Simulation summary

[r²SCAN] CrCuAl2 (P4/mmm), Fe_Cr center, on 1 of 8 sublattice sites: DOS near EF (about ±0.4 eV) = 0.432 states/eV per atom, spin polarisation near the Fermi level = 14.14 %, total spin moment per cell = 20.41 μB, largest local spin magnetic moment μ_spin = 2.927 μB